{"formula": "Pb2TeSe", "sg": "P4/mmm", "xc": "GGA-PBEsol", "remark": "doubtful: it includes the strain energy of another functional's geometry", "energy of mixing ΔE_mix (reference states: PbTe and PbSe, both in space group Fm-3m) [meV per atom]": 32.41}